Simulation summary

Formula, Space group, Case, Theory, Remark, Total magnetic moment per atom [Bohr magnetons per atom]
(010) TiVO₄ surface, P2₁/m, 3.7 Å thick film, TASK, -, 0.17
TiAu2, I4/mmm, "(101) surface, 15.8 Å film", HSE06, -, 0.39
CrRuIrGa, -, "(110)-oriented film, ~10 Å thick, outermost Cr replaced by V", r2SCAN, -, 0.33
V3PO7, R3m, "(11-20) surface, 12.0 Å film", PBEsol, -, 0.55
NdTiGe, P4/nmm, -, PBEsol, -, 1.33
(001) layered perovskite dipotassium nickel tetrafluoride surface, -, 6.5 Å thick film, r2SCAN, not the ground state, 0.29
RuIr₂Co, -, "(100)-oriented film, film thickness ca. 8 Å, Miller indices {110} referred to the underlying tetragonal lattice", LDA, -, 0.13
BaIrPtO6, P312, "(11-20) surface, 7.9 Å film", PBEsol, -, 0.04
(11-20) HCoOCl surface, P6₃mc, 4.9 Å thick film, r2SCAN+rVV10, -, 0.75
manganese disulphide, P-3m1, "two-dimensional structure, 2 monolayers", SCAN+rVV10, -, 1.00
MnFe₃Ni, R3m, -, r2SCAN, -, 2.54
BaNiO₂, P3₁21, -, PBEsol, -, 0.50
MnAu2Ag, I-4m2, -, LDA, -, 1.05
(010) double perovskite La₂CoPtO₆ surface, -, 5.8 Å thick film, PBEsol, -, 0.30
(110) L21 MnPd₂In surface, -, 6.7 Å thick film, r2SCAN, -, 1.15
(0001) CoNi₂ surface, P-3m1, 18.0 Å thick film, PBEsol, -, 1.02
Zr₂VTe₆, C2/m, -, LDA, -, 0.17
Y₂CoNi₃Si₃Ge, P-4m2, -, PBEsol, -, 0.03
C15 EuIr₂, -, -, r2SCAN, -, 2.05
(001) VNbO₄ surface, I4₁/a, 5.1 Å thick film, r2SCAN+D3(BJ)-ATM, -, 0.33
Fe3Pt2Ni, P4/mmm, "(110) surface, 7.5 Å film", HISS, -, 1.90
FeCr₂Se₄, C2/m, -, HSE12, -, 1.43
CrIn₂Se₂S₂, Imma, -, r2SCAN, -, 0.52
BaMo2F8, Immm, "(010) surface, 4.2 Å film", WC, not the ground state, 0.55
(110) Sc₃CoZn₂ surface, P4/mmm, 6.8 Å thick film, HISS, -, 0.09
Dy₂CuGa, P4/mmm, -, LDA, not the ground state, 2.34
MoIr2Co, I4/mmm, "(100) surface, 7.6 Å film", PBEsol, -, 0.20
HfTiFeIr, F-43m, -, MS-PBEl, -, 0.24
Fe₃Ni₂Pd₃, Cmmm, -, PBEsol, -, 1.36
GdZnAsO, P4/nmm, -, r2SCAN, -, 1.75
(10-10) TaCrN surface, P31m, 4.4 Å thick film, PBEsol, -, 0.35
Co₂AlSi, Fm-3m, -, r2SCAN, -, 0.31